Computed values

Q: What does transition-state theory on r²SCAN+rVV10 give for the etch step (*N)2(*NH)Si(OH) + HF(g) + HF(g) → (*N)(*NH)SiF(OH) + *NH + HF(g) (HF breaking the Si-N back bond (to *N), with a second HF as the proton's relay) on β-Si$_3$N$_4$(0001) with a mixed termination of 6.0 OH nm⁻² and 6.0 NH nm⁻² (computational cell spanning 1.50 nm² in the surface plane) (remark: this method missed its lab check on barriers; a higher saddle may lie on the way; the saddle may be that of another motion; the surface is metastable, as it has a lower form)?
A: The log10 of the elementary-step rate constant in s⁻¹ from the adsorbed state at T = 25 °C is -10.5, the log10 of the elementary-step rate constant in s⁻¹ from the adsorbed state at T = 250 °C is -0.7 and the log10 of the elementary-step rate constant in s⁻¹ from the adsorbed state at T = 600 °C is 4.5.

Q: What does HSE06 give for Y on Al's site next to a vacancy of O in α-Al2O3 (space group R-3c) (net spin 0 μB at charge +2 and 1 μB at charge +1, in a metastable form at charge +1)?
A: The mass-weighted displacement ΔQ between charge states +2 and +1 is 1.65 amu^½ Å and the maximum atomic displacement between charge states +2 and +1 is 0.20 Å.

Q: What does HSE06 give for a missing oxygen atom next to an yttrium atom occupying a zirconium lattice site in baddeleyite (zirconium oxide) (most stable configuration of each charge state) (remark: the supercell may bias an open shell's anisotropy; not checked against measurements)?
A: The hydrostatic strain-induced shift in formation energy for charge state q = 0 at ΔV/V = -1.5% is 74 meV, the hydrostatic strain-induced shift in formation energy for charge state q = 0 at ΔV/V = +1.5% is -73 meV, the strain-induced shift in formation energy under -2% in-plane biaxial strain on (001), charge state q = 0 is 74 meV, the strain-induced shift in formation energy under +2% in-plane biaxial strain on (001), charge state q = 0 is -120 meV, the formation energy relative to the unstrained crystal at -1% strain under [100] uniaxial stress, defect charge 0 is 27 meV and the formation energy relative to the unstrained crystal at +1% strain under [100] uniaxial stress, defect charge 0 is -30 meV.

Task: estimate the r²SCAN+rVV10 result for the etch step (*C)3Si• + CF4(g) → (*C)3SiF + CF3(g) (the dangling bond taking F from CF4) on 4H-SiC(0001) surface with each topmost Si atom terminated by one H atom (computational cell spanning 0.98 nm² in the surface plane) (remark: on the hexagonally stacked one of this polytype's two terraces).
Answer: pre-reaction highest occupied energy level of the slab with respect to vacuum -5.37 eV, lowest unoccupied orbital energy of the initial slab on the absolute vacuum scale -3.63 eV and change in outward dipole moment per cell from the initial surface to the transition state 0.11 e Å